Computed values

With vdW-DF2, we obtain for the neutral Va_Hf defect in Hf3S5Te in P31m, #157 (54-atom cell) (remark: doubtful: the moment doesn't fit the electron count, so bands are partly filled on this k-mesh) a computed widest gap near the Fermi level of 0.458 eV and a computed gap between filled and empty levels of 0.000 eV. Calculations on RhPt2Ge4(010) in C2/m, #12 (8.4 Å film) with DFT (PBEsol) yield a work function of 4.6 eV.